Computed values

Pb2SeTe (P3m1) by AFQMC -> cohesive energy 3.146 eV/atom
BiInSe3 (R3m) by AFQMC -> cohesive energy 3.139 eV/atom
COSe (R3m) by AFQMC -> cohesive energy 4.624 eV/atom
H4Rb2Zn (I4/mmm) by AFQMC -> cohesive energy 1.931 eV/atom
F2Hg (P42/mnm) by AFQMC -> cohesive energy 2.260 eV/atom; vs lab value: F2Hg (Fm-3m): cohesive energy 2.25 eV per atom (heats of formation)